Calculated properties

HfTaGe in I4/mmm / GGA-PBEsol / N(E) within ~0.4 eV of E_F: 0.468 states/eV per atom
Mn2Pd3Cu in P4/mmm / PBEsol+SOC / N(E) within ~0.4 eV of E_F: 0.469 states/eV per atom / maximum local spin moment: 3.618 Bohr magnetons / magnitude of the largest atomic orbital magnetic moment: 0.012 Bohr magnetons